Simulation summary

silicon monovacancy near the interface of Si2N2O with the (001) face of silicon, 5.0 Å into the Si from interface 2, at a site bonded to 4 Si / HSE06 (remark: one site in one model; one charge is only metastable; a nearby site is lower; a lower state of another sort isn't counted; its rebonding leaves an atom further out short of a bond; not converged with the cell's size; this method missed its lab check) / transition level above valence band of amorphous Si2N2O (+1/0) 1.75 eV / transition level below conduction band of amorphous Si2N2O (+1/0) 3.26 eV